DFT results

formula & case & method & remark & standard ΔG at 25 °C [kJ mol⁻¹] \\
\hline
aqueous conversion of [NbO(C3H2O4)(OH)(H2O)2] (distorted octahedral, singlet, ligand bound by 2 carboxyl O) to [NbO(C3H3O4)(OH)2(H2O)] (octahedral, singlet, ligand bound by 2 carboxyl O, protonated at carboxyl O) & balanced by liquid water; ligand, in any protonation state: malonate & PBE0-D3(BJ)/SMD//B3LYP-D4 with no outer waters & not checked against measurements & 1.3 \\
aqueous conversion of [Hf(O2)(OH)4(H2O)]²⁻ (distorted pentagonal bipyramidal, singlet, ligand bound by 2 O) to [Hf(HO2)(OH)5]²⁻ (octahedral, singlet, ligand bound by 1 O, protonated at O) & balanced by liquid water; ligand, in any protonation state: peroxide & PBE0-D3(BJ)/SMD//B3LYP-D4 with no outer waters & not checked against measurements & -1.5 \\